## reaction Ru(PhEt)(chd)* → Ru(chd)* + PhEt* on Ru(10-11), PhEt: ethylbenzene, chd: 1,3-cyclohexadiene
r2SCAN+rVV10//rev-vdW-DF2 results
remark: the same calculation in rev-vdW-DF2 missed its lab check; the path may rise further; only an estimate, as no saddle converged
activation energy (Ea) relative to the adsorbed reactant state: 0.85 eV
transition-state energy referenced to the vapour-phase reactant: -1.73 eV

## elementary step SiH2Cl2* + * → SiHCl2* + H* on Mo(111)
RPBE//rev-vdW-DF2 results
remark: it probably has a faster way to split
activation energy (Ea) relative to the adsorbed reactant state: 0.07 eV
transition-state energy referenced to the vapour-phase reactant: -1.07 eV